| formula | space group | functional | shortest B–neighbor distance in the first coordination shell [angstrom] | longest center-to-vertex distance in the B coordination polyhedron [angstrom] |
|---|---|---|---|---|
| AlBN2 | #6 | rev-vdW-DF2 | 1.377 | 1.377 |